amorphous Si3N4 with 4.3 NH2 and 4.3 NH per nm², reaction N-H* + HfCp(NMe2)3 → N-Hf(C5H5)(NMe2)2* + HNMe2 (HfCp(NMe2)3 = (cyclopentadienyl)tris(dimethylamido)hafnium) at a full inhibitor layer of methanesulfonic acid (bound by MeSO3H + NH2* → CH3SO3* + NH3; 3.4 per nm²), 1.16 nm² cell by HSE06-D3(BJ)//r2SCAN+rVV10 (remark: not checked against measurements; a spectator ligand has slipped on or left its metal; from a constrained structure, not a true saddle; its edge-sharing tetrahedra may be unusually reactive; one patch of a glass that a learned potential made; the slab has a lower form) -> ΔETS (vs. separated reactants) 1.78 eV, Ea from the adsorbed state 2.65 eV, ΔETS = ETS(with inhibitor) − ETS(without inhibitor), best site on each surface 2.37 eV